With r²SCAN+rVV10, we obtain for the reaction W-O + HCl → W-Cl + H-O of one molecule with one W-O bond in amorphous WO<sub>3</sub> network (at one 1.69 Å bond picked as typical, with the attacked W bonded to 5 O, and the leaving O to 1 W, with the molecule beside it, before it reacts) (remark: a learned potential made the glass; its cells are open ones, with large voids) a separation between the W under attack and the departing O of 1.69 Å, a W···Cl separation of the attacked centre and the guest molecule's Cl of 4.25 Å, a separation between the incoming molecule's Cl and the transferred H of 1.29 Å and a d(O_leaving–H_transferred) of 4.33 Å.